Ru(0001) slab with an ordered (2×2) overlayer of O adatoms in threefold hcp positions (¼ monolayer), surface Ru atom (bonded to 9 Ru, and to Cl of the adsorbate; 1.2 Å below the adsorbate-free surface's top heavy atom; one of 4 alike) beside reacted Si2Cl6 (split into Cl4Si2 (on O and Ru) and 2 × Cl (on Ru)), coverage 0.99 per nm²; RPBE ΔSCF on r²SCAN+rVV10 geometries (remark: its lab check passed, but had no case like this; other products may be lower); BE(Ru 3d5/2) relative to the Fermi edge with single-line experimental calibration 279.68 eV; Ru 3d5/2 BE shift from the substrate signal -0.32 eV
bare, unpassivated (110) RuAl, surface Ru atom (bonded to 6 Al and 4 Ru, and to Cl of the adsorbate; level with the adsorbate-free surface's top heavy atom; one of 2 alike) beside reacted HfCl4 (split into Cl3Hf (on Al and Ru) and Cl (on Al and Ru)), coverage 1.00 per nm²; PBEsol ΔSCF on r²SCAN+rVV10 geometries (remark: its lab check passed, but had no case like this; its calibration, in a metal, may not carry over; other products may be lower); BE(Ru 3d5/2) relative to the Fermi edge with single-line experimental calibration 278.66 eV
clean NiSi(010) (Pnma setting, b the shortest axis), Ru atom (in C10H10Ru; bonded to H and 9 C, and to Si of the surface) of reacted RuCp2 (rearranged), coverage 0.89 per nm²; PBEsol ΔSCF on r²SCAN+rVV10 geometries (remark: its lab check passed, but had no case like this; the thin slab distorts; the surface is metastable, as it has a lower form; its calibration, in a metal, may not carry over; other products may be lower; less sure for a transition metal in a compound); BE(Ru 3d5/2) relative to the Fermi edge with single-line experimental calibration 280.89 eV
bare Co(0001), Ru atom (in C8H10O2Ru; bonded to 6 C, and to 2 Co of the surface) of the adsorbed product of the step Ru(dmbd)(CO)3 → Ru(dmbd)(CO)2* + CO* (dmbd = 2,3-dimethylbutadiene), coverage 1.19 per nm²; PBEsol ΔSCF on r²SCAN+rVV10 geometries (remark: its lab check passed, but had no case like this; its calibration, in a metal, may not carry over; the product may have lower forms; less sure for a transition metal in a compound); BE(Ru 3d5/2) relative to the Fermi edge with single-line experimental calibration 279.99 eV